DFT results

SevenNet-l3i5+D3(BJ) (machine-learned potential) run on trigonal ordered GaTe₀.₂₅Se₀.₂₅S₀.₅ (P3m1, trigonal) finished: E_f = -0.53 eV/atom
PET-OMat-S (machine-learned potential) run on hexagonal TaAl₂ (P6₂22, hexagonal) finished: E_f = -0.08 eV/atom
PBE+D3(BJ) run on trigonal ordered HfMoSe₂.₅Te₁.₅ (P3m1, trigonal) finished: E_f = -0.67 eV/atom
BLYP run on BP (P-6m2) (remark: doubtful: it includes the strain energy of another functional's geometry) finished: E_f = 1.08 eV/atom; vs observed: BP (phase not stated): formation enthalpy = -27.6 kcal/mol (298 K, crystalline, fluorine bomb calorimetry)
rev-vdW-DF2 run on SnGeBi4Te8 (C2/m) finished: E_f = -0.22 eV/atom
SevenNet-0+D3(BJ) (machine-learned potential) run on KLaSn2O6 (P4/mmm) finished: E_f = -2.26 eV/atom
DFT (PBEsol) run on Zr2GeO3 (P-6m2) finished: E_f = -2.13 eV/atom
MACE-MPA-0 (machine-learned potential) run on monoclinic Pb₂HfGeSi₂N₈ (Cm, monoclinic) finished: E_f = -0.08 eV/atom
DFT (PBE) run on orthorhombic Os₂B₃C (Pmn2₁, orthorhombic) finished: E_f = 0.20 eV/atom
MACE-MPA-0 (machine-learned potential) run on monoclinic ordered In₀.₅Ga₁.₅O₃ (Cm, monoclinic) finished: E_f = -1.87 eV/atom
DFT (PBE) run on rhombohedral BaLaFe₂O₆ (R32, rhombohedral) (remark: doubtful: it includes the strain energy of another functional's geometry) finished: E_f = -2.24 eV/atom
optB86b-vdW run on tetragonal Sr₂HfRuO₆ (I4/m, tetragonal) (remark: doubtful: it includes the strain energy of another functional's geometry) finished: E_f = -2.85 eV/atom
DFT (PBE) run on monoclinic ZrSiN₂O (P2₁, monoclinic) finished: E_f = -1.77 eV/atom
DFT (PBE) run on cubic Ge₂Si (Fm3̄m, cubic) finished: E_f = 0.39 eV/atom
SevenNet-0 (machine-learned potential) run on tetragonal Pt₂Cu₃ (I4/mmm, tetragonal) (remark: doubtful: it relaxed to a cell whose proportions differ from the given one's by over 8%) finished: E_f = -0.04 eV/atom
PET-OMAD-S (machine-learned potential) run on SrAg4AsSb (R3m) finished: E_f = -0.31 eV/atom
SevenNet-0 (machine-learned potential) run on cubic hafnium silicate (F4̄3m, cubic) finished: E_f = -3.12 eV/atom; vs observed: HfSiO4 (hafnon (zircon structure), I41/amd): formation enthalpy = -2050.6 kJ/mol, or -3.5422 eV/atom (298 K, drop solution calorimetry)
r2SCAN meta-GGA run on orthorhombic Mn₂FeCo (Pmmm, orthorhombic) (remark: doubtful: it includes the strain energy of another functional's geometry) finished: E_f = 0.16 eV/atom
DFT-LDA run on rhombohedral B₅NP₂As₂ (R3m, rhombohedral) (remark: doubtful: it includes the strain energy of another functional's geometry) finished: E_f = -0.21 eV/atom
SevenNet-0 (machine-learned potential) run on trigonal Au₃Cu₅In₈ (P3̄m1, trigonal) finished: E_f = -0.09 eV/atom
r²SCAN+rVV10 run on trigonal In₄GeTe₇ (P3̄m1, trigonal) finished: E_f = -0.31 eV/atom
MACE-MPA-0 (machine-learned potential) run on monoclinic GaSbSTe₂ (Pm, monoclinic) finished: E_f = -0.24 eV/atom
r2SCAN meta-GGA run on orthorhombic Ba₂SnTiO₆ (Pmm2, orthorhombic) finished: E_f = -2.94 eV/atom
WC run on trigonal ordered CuS₀.₅Se₀.₅ (P3m1, trigonal) finished: E_f = -0.06 eV/atom